At the LDA level, HgSn2ZnTe4 (C2/m) shows a volume of 27.1 Å³/atom.